* FeCo4Al in P3m1: DFT-r2SCAN bulk modulus K 186 GPa
* CaLaAlO4 in I4mm: DFT (LDA) bulk modulus K 180 GPa
* BaAuGa in P63/mmc: DFT (LDA) bulk modulus K 54 GPa
* ScTi2N in Cmmm: DFT-r2SCAN bulk modulus K 126 GPa
* Ca3InSn3 in P-1: r2SCAN+rVV10 bulk modulus K 44 GPa
* Y6Ni2Cu in Immm: r2SCAN+rVV10 bulk modulus K 61 GPa
* CaCu2O2 in I4_1/amd: r2SCAN+U+rVV10 bulk modulus K 98 GPa
* CdNi7Ge12O32 in Cm: r2SCAN+U bulk modulus K 162 GPa
* CaV3O5 in Cmcm: DFT-r2SCAN bulk modulus K 179 GPa
* Ca3PdV4(PO4)8 in C2/m: r2SCAN+U bulk modulus K 87 GPa
* Ta3Cr3N in Fd-3m: DFT-PBEsol bulk modulus K 282 GPa
* Zr6AlAs2 in P-62m: DFT-r2SCAN bulk modulus K 124 GPa
* orthorhombic Cu2GeSe3: DFT-r2SCAN bulk modulus K 68 GPa
* normal spinel Mg2SnO4 in Fd-3m: r2SCAN+U bulk modulus K 158 GPa
* Sr4Al6WO16 in I-43m: DFT-r2SCAN bulk modulus K 86 GPa
* CaZnIn in Pnma: r2SCAN+rVV10 bulk modulus K 51 GPa